Within r²SCAN+rVV10, a T-phase (P42/nmc) Hf₀.₅Zr₀.₅O₂ (112) film with 8 layers of metal ions and vacuum on both sides (hkl relative to a 3.6 Å × 3.6 Å × 5.2 Å cell, alternating Hf and Zr cation planes, each surface covered with 1 NH₃ per 37 Å² cell) (remark: not checked against measurements; it may have no barrier to the lower form; sensitive to the arrangement of H; only metastable) is found to have a ⟨q_Bader⟩ of cations in cation layer 7 (numbered from the higher-E_vac side) of 2.66 e and a ⟨q_Bader⟩ of cations in cation layer 8 (numbered from the higher-E_vac side) of 2.63 e.